Calculated properties

crystal; space group; theory; formation energy from the elements [eV/atom]; experimental value
double perovskite Sr2ZnIrO6; P21/c, no. 14; DFT-r2SCAN; -2.01; -
cubic SrHfO3; Pm-3m; DFT-r2SCAN; -3.61; SrHfO3 (monoclinic): formation enthalpy = -1827 kJ/mol